Crystal, Symmetry, Functional, Remark, Result
Fm-3m K2O(110) on I4/mmm SrO2(001), -, r2SCAN+rVV10 with HSE06 band edges, -, valence offset (film less substrate) 1.27 eV; conduction offset (film less substrate) -0.224 eV
interface of β-Al₀.₂₅In₀.₂₅Ga₁.₅O₃ with β-Al₀.₇₅In₀.₅Ga₀.₇₅O₃ on a (001) β-Ga₂O₃ substrate, -, a dielectric-dependent hybrid + spin-orbit coupling, -, electron barrier from the first layer into the second 0.0601 eV; calculated first layer's gap 5.04 eV; calculated second layer's gap 4.99 eV
(101̄2) hexagonal Zr₂Te surface, P6₃/mmc, r2SCAN meta-GGA, -, surface energy 1.26 J/m²
(310) tetragonal Y₂InGe₂ surface, P4/mbm, r2SCAN meta-GGA, -, surface energy 0.88 J/m²
Sc₂Si₂O₇(111)/Re(0001) interface, -, r2SCAN+rVV10, -, spacing 1.91 Å
interface of In₀.₂₅Ga₀.₇₅As₀.₇₅Sb₀.₂₅ with Al₀.₅₆₂₅Ga₀.₄₃₇₅As₀.₂₅Sb₀.₇₅ on a (001) InP substrate, -, HSE06 + spin-orbit coupling, -, electron barrier from the first layer into the second 0.764 eV; hole barrier from the first layer into the second -0.108 eV; calculated first layer's gap 0.534 eV; calculated second layer's gap 1.19 eV
(101̄2) hexagonal Y₃P surface, P6₃/mmc, DFT (PBEsol), -, work function 3.18 eV
PdCoO₂(011̄2) (R3̄m)/Ga₇Te₁₀(011̄2) (R32), -, r2SCAN+rVV10 with HSE06 band edges, this method failed a lab check: a barrier's change between two metals on one substrate, electron barrier 0.711 eV; hole barrier 0.777 eV
tetragonal Sr₃Sc₂O₆, I4/mmm, evGW0 from r2SCAN, -, least direct gap by evGW0 4.95 eV
Hf6ZrSnO16, P-42m, r2SCAN meta-GGA, -, net moment 0.00 μB per atom
Ir(001) on SrSnO3(001) (orthorhombic perovskite structure), -, r2SCAN+rVV10, this method failed a lab check: a work of adhesion's change between two substrates, work of separation 2.50 J/m²; work of adhesion (at most twice the metal's surface energy) 2.50 J/m²; contact angle 107 degrees
KBr(100) (Fm3̄m) on Na₃AgO₂(001) (Ibam), -, r2SCAN+rVV10 with HSE06 band edges, -, valence offset (film less substrate) -3.07 eV; conduction offset (film less substrate) 0.156 eV
P-3m1 PtSe2(0001) on P3121 Se(10-10), -, r2SCAN+rVV10, -, shortest distance across 3.25 Å; interface dipole 0.182 eV
Ti₂AlN(0001) (P6₃/mmc)/In₄Sn₃O₁₂(001) (P1̄), -, r2SCAN+rVV10 with HSE06 band edges, this method failed a lab check: a barrier's change between two metals on one substrate, electron barrier -0.761 eV; hole barrier 3.54 eV
"CaTiO₃(001) (Pnma)/LaTaO₄(001) (P2₁/c), coincidence cell 2", -, r2SCAN+rVV10, -, work of separation 1.31 J/m²; shortest distance across 2.13 Å; interface dipole -0.137 eV
AuSn(101̄0) (P6₃/mmc)/CaS(100) (Fm3̄m), -, r2SCAN+rVV10, -, shortest distance across 2.88 Å; interface dipole 1.11 eV
Fm-3m RbF(100) on Fd-3m CoAl2O4(100), -, r2SCAN+rVV10, -, shortest distance across 1.72 Å; interface dipole -2.51 eV
Rb₂SnCl₆(110) (Fm3̄m) on Lu₂Ti₂O₇(110) (Fd3̄m), -, r2SCAN+rVV10 with HSE06 band edges, -, valence offset (film less substrate) -0.818 eV; conduction offset (film less substrate) -1.31 eV
Pm-3m BaSnO3(100) on P4/nmm LaOBr(001), -, r2SCAN+rVV10 with HSE06 band edges, -, valence offset (film less substrate) 1.87 eV; conduction offset (film less substrate) -0.574 eV
(102) tetragonal MnFe₅RhPt surface, P4mm, r2SCAN meta-GGA, -, surface energy 2.27 J/m²
MgF₂(100) (P4₂/mnm)/RbNdO₂(101̄4) (R3̄m), -, r2SCAN+rVV10, -, work of separation 0.445 J/m²; shortest distance across 1.95 Å; interface dipole 1.77 eV
1L-SnSe₂ on an Ag(110) electrode, -, r2SCAN+rVV10, -, unrelaxed work of separation 1.13 J/m²; spacing 2.20 Å; work function of the contact 4.19 eV; change of vacuum level on adding the sheet 0.857 eV
ScSe(100) (Fm3̄m)/NiO(100) (Fm3̄m), -, r2SCAN+rVV10, -, shortest distance across 2.90 Å; interface dipole -0.351 eV
tetragonal Ba₃Cd₂Sb₂F₄, I4/mmm, an estimate of the branch point (r2SCAN+rVV10), -, height of the branch point above the valence-band top -0.64 eV